Simulation summary

Task: estimate the MACE-MPA-0 (machine-learned potential) result for Mo2As2P (Imm2) (Imm2 order with 10% unlike pairs).
Answer: total energy with respect to the Imm2 configuration with 30% unlike-atom pairs 11.26 meV/atom